DFT results

Formula & Symmetry & Case & Functional & Remark & Result \\
\hline
niobium tungsten molybdenum sulfide Nb$_{2}$WMoS$_{8}$ & No. 25 & - & rev-vdW-DF2 & - & volume 18.3 Å³ per atom \\
CdHgSSe & No. 25 & - & r²SCAN & - & computed band gap 0.33 eV \\
Mo3CrN4 & P-6m2 & - & GGA-PBE & - & density of states within about 0.2 eV of the Fermi level 0.550 states/eV per atom \\
scandium gallium aluminum oxide Sc$_{2}$GaAlO$_{6}$ & No. 187 & -1.5% [1$\bar{1}$00] uniaxial strain & GGA-PBEsol & - & hole mass (harmonic mean over directions) 1.156 m_e; energy relative to the unstrained cell 1.661 meV/atom; uniaxial stress, positive in tension -3.290 GPa \\
lead oxide PbO & - & two-dimensional crystal & DFT-LDA & - & computed band gap 2.63 eV \\
zinc-blende Si$_{0.5}$Ge$_{0.5}$ & - & at 2 gigapascals & DFT-LDA & - & volume 20.3 Å³ per atom \\
Ti-In compound TiIn$_{2}$ & No. 139 & - & r²SCAN & - & mean Fermi velocity 4.091 10⁵ m/s \\
ScCu2InO4 & P-3m1 & -1.5% biaxial strain in the (0001) plane & r²SCAN & - & volume 13.0 Å³ per atom \\
rubidium niobium tungsten oxide RbNbWO$_{6}$ & No. 74 & constrained to the CsNbWO$_{6}$ lattice & HSE06@PBE & - & computed smallest direct gap 4.656 eV \\
ordered SnSe$_{0.75}$S$_{1.25}$ & No. 8 & (001)-plane biaxial strain: +1.5% & PET-MAD-S 1.6+D3(BJ) (machine-learned potential) & - & energy relative to the unstrained cell 4.935 meV/atom; mean in-plane stress, positive in tension 2.136 GPa \\
Ti3CN2 & Immm & +1.2% biaxial strain in the (010) plane & r²SCAN & - & density of states within about 0.2 eV of the Fermi level 0.356 states/eV per atom; energy relative to the unstrained cell 5.216 meV/atom; mean in-plane stress, positive in tension 7.297 GPa \\
strontium calcium ruthenium oxide SrCaRu$_{2}$O$_{6}$ & No. 44 & - & WC & - & density of states within about 0.2 eV of the Fermi level 0.519 states/eV per atom; spin polarisation near the Fermi level -28.81 %; largest spin moment on one atom 1.215 μB \\
CsLaSi4 & Pmmm & - & GGA-PBEsol & - & volume 27.1 Å³ per atom \\
monoclinic InSe & - & (010)-plane biaxial strain: +0.75% & PET-OMAD-S+D3(BJ) (machine-learned potential) & - & lowest optical phonon at the zone centre (negative if imaginary) 41.43 cm⁻¹ \\
Mg$_{4}$S$_{2}$SeTe & No. 156 & (0001)-plane biaxial strain: -3% & GGA-PBE & without LO-TO splitting & highest zone-center phonon frequency 389 cm⁻¹ \\
lead hafnium titanium oxide Pb$_{2}$HfTiO$_{6}$ & No. 99 & - & GW (G₀W₀@PBE) & - & computed band gap 2.84 eV \\